Relaxed structures from a DFT study of an ordered monolayer of the sulfonic acid C12H26O3S (R-SO3H → RSO3* + H*, R = dodecyl, H* on a surface anion) on bare rutile TiO2(110)

They can include metastable forms, forms that only their symmetry keeps from distorting, and reference structures, such as a clean host or a free molecule. Many lattices were held, and may come from another functional. Learned potentials proposed many of the starting structures, and made any amorphous part.

A slab (12 C, 30 H, 29 O, 1 S and 12 Ti atoms), relaxed in rev-vdW-DF2 with the first 18 atoms held:
84
Lattice="-6.2106 3.4867 0 -4.7614 -3.4867 0 0 0 48" pbc="T T F"
H -10.278 0.504 1
H -7.898 2.247 1
H -7.152 -0.232 1.433
H -4.771 1.511 1.433
O -8.488 1.582 1.391
O -6.107 3.325 1.391
O -6.676 -0.872 2.001
O -4.296 0.872 2.001
Ti -2.381 -1.743 3.27
O -4.321 -1.591 3.27
O -9.032 -0.152 3.27
Ti -5.486 0 3.27
Ti 0 0 3.27
O -1.94 0.152 3.27
O -6.651 1.591 3.27
Ti -3.105 1.743 3.27
O -6.676 -0.872 4.538
O -4.296 0.872 4.538
O -10.946 -0.009 5.314
O -8.573 1.737 5.313
Ti -9.756 0.862 6.544
Ti -7.375 2.614 6.533
O -4.722 -1.037 6.56
Ti -6.656 -0.881 6.552
O -8.598 -0.721 6.564
O -2.337 0.712 6.554
O -6.226 1.012 6.563
Ti -4.28 0.865 6.689
O -10.962 -0.005 7.876
O -8.562 1.736 7.865
O -6.668 -0.889 8.549
O -4.29 0.873 8.56
Ti -2.372 -1.705 9.763
O -4.295 -1.578 9.81
O -9.024 -0.177 9.82
Ti -10.924 -0.018 9.796
Ti -7.808 -1.704 9.932
Ti -5.538 -0.044 9.876
O -1.919 0.139 9.905
O -6.624 1.611 9.909
O -6.663 -0.87 11.079
O -4.28 0.839 11.197
O -8.693 1.598 11.809
O -4.539 -3.277 11.914
H -4.064 0.289 11.987
S -3.603 -2.389 12.675
O -4.261 -1.282 13.347
H -8.747 -0.875 13.274
H -7.085 0.989 13.591
C -8.992 0.033 13.85
C -7.735 0.682 14.428
H -9.747 -0.218 14.614
H -6.778 -1.226 14.766
H -5.036 0.548 14.893
H -8.005 1.595 14.988
C -6.969 -0.291 15.327
C -5.628 0.281 15.787
H -2.868 0.005 16.042
H -4.734 -1.655 16.093
H -7.586 -0.567 16.205
H -5.794 1.218 16.353
C -4.821 -0.696 16.638
C -3.423 -0.185 16.981
H -6.865 3.005 17.27
H -8.763 1.355 17.36
H -3.501 0.796 17.489
H -5.373 -0.922 17.572
C -2.627 -1.146 17.863
C -1.225 -0.645 18.205
H -4.693 2.554 18.515
H -6.603 0.894 18.642
H -1.297 0.348 18.688
H -3.187 -1.333 18.8
C -6.663 1.892 19.118
C -5.253 2.376 19.454
H -7.245 -1.411 19.723
H -4.417 0.419 19.822
H -10.073 -0.127 19.96
H -7.233 1.744 20.056
C -4.467 1.399 20.33
C -7.816 -1.598 20.648
H -7.841 -0.651 21.212
H -2.492 1.155 21.247
H -5.023 1.225 21.27

A slab (12 C, 30 H, 29 O, 1 S and 12 Ti atoms), relaxed in rev-vdW-DF2 with the first 18 atoms held:
84
Lattice="4.7614 3.4867 0 -3.8299 5.23 0 0 0 48" pbc="T T F"
H -3.136 5.734 1
H -0.756 7.477 1
H -0.01 4.998 1.433
H 2.371 6.741 1.433
O -1.346 6.812 1.391
O 1.035 8.555 1.391
O -1.915 2.615 2.001
O 0.466 4.358 2.001
Ti 0 0 3.27
Ti 2.381 1.743 3.27
O 0.441 1.895 3.27
Ti -0.725 3.487 3.27
O 2.821 3.639 3.27
O -1.89 5.078 3.27
Ti 1.656 5.23 3.27
O 0.491 6.821 3.27
O -1.915 2.615 4.538
O 0.466 4.358 4.538
O -3.82 5.225 5.313
O -1.426 6.975 5.314
Ti -1.899 2.613 6.548
O -1.469 4.504 6.541
Ti -2.621 6.1 6.533
Ti -0.24 7.844 6.546
O 0.038 2.457 6.552
O 2.421 4.203 6.573
O 0.925 6.258 6.565
Ti 0.473 4.357 6.685
O -3.802 5.234 7.874
O -1.439 6.952 7.867
O -1.881 2.641 8.542
O 0.434 4.373 8.558
Ti -0.007 0.039 9.787
O 2.813 3.646 9.766
Ti 1.709 5.289 9.836
O 0.499 6.823 9.822
Ti -1.428 6.974 9.777
O 0.461 1.903 9.898
O -1.888 5.096 9.945
Ti -0.783 3.46 9.951
O 2.837 6.08 11.07
O 0.516 4.349 11.192
O 4.525 3.422 11.835
O 2.54 1.93 11.866
H 0.961 3.866 11.924
S 3.468 2.783 12.69
H -2.202 3.917 13.226
H 0.625 5.949 13.164
O 2.726 3.744 13.481
C 0.543 6.886 13.739
C -2.837 3.928 14.126
H -0.349 2.587 14.258
H -2.906 4.977 14.463
H -0.112 6.721 14.61
H 2.191 5.493 15.096
C -2.223 3.047 15.223
C -0.695 3.029 15.213
H -0.295 4.062 15.243
H 1.687 1.548 15.469
H 2.174 6.868 16.212
H -0.611 1.221 16.385
C 1.375 2.065 16.397
C -0.142 2.226 16.39
H 1.861 3.059 16.362
H -0.149 5.712 16.743
H -0.462 2.703 17.337
C -0.448 6.292 17.637
C -1.958 6.516 17.616
H 0.071 7.268 17.555
H -2.47 5.534 17.656
H 1.833 4.752 17.983
H 1.569 1.822 18.536
H 2.079 6.284 18.831
C 1.549 5.313 18.895
C 0.041 5.56 18.888
H -0.49 4.591 18.97
H 3.846 3.736 19.212
H -0.243 6.141 19.787
H -0.657 1.772 20.09
C 3.549 4.306 20.108
C 2.04 4.551 20.127
H 1.506 3.585 20.191
H 3.883 3.741 20.993
H 1.764 5.114 21.037
